r2SCAN+rVV10 run on ZrSSe/PtTe2 vdW heterojunction (remark: unreliable, as it has next to no gap) finished: interface binding energy = 14.9 meV/Å², vertical distance between the layers = 3.51 Å, interface dipole Δ = 0.399 eV
r2SCAN+rVV10 run on CaFI/BiClTe vdW heterojunction finished: interface binding energy = 9.84 meV/Å², vertical distance between the layers = 3.85 Å, interface dipole Δ = -0.0681 eV
r2SCAN+rVV10 run on Bi2Te2Se/PbI2 vdW heterojunction finished: interface binding energy = 10.3 meV/Å², vertical distance between the layers = 3.73 Å, interface dipole Δ = 0.0568 eV
r2SCAN+rVV10 run on LaOBr/arsenene vdW heterojunction finished: interface binding energy = 10.2 meV/Å², vertical distance between the layers = 3.63 Å, interface dipole Δ = -0.101 eV
r2SCAN+rVV10 run on PtSeS/WSeS vdW heterojunction finished: interface binding energy = 16.1 meV/Å², vertical distance between the layers = 3.34 Å, interface dipole Δ = 0.0686 eV
r2SCAN+rVV10 run on MoSSe on GeS finished: interface binding energy = 19.1 meV/Å², vertical distance between the layers = 3.32 Å, interface dipole Δ = -0.0153 eV
r2SCAN+rVV10 run on MoxW1−xSe2 (x = 0.75)/PtSe2 vdW heterojunction finished: interface binding energy = 15.9 meV/Å², vertical distance between the layers = 3.50 Å, interface dipole Δ = -0.0470 eV
r2SCAN+rVV10 run on WSeS/HfS2 vdW heterojunction finished: interface binding energy = 15.6 meV/Å², vertical distance between the layers = 3.32 Å, interface dipole Δ = -0.0212 eV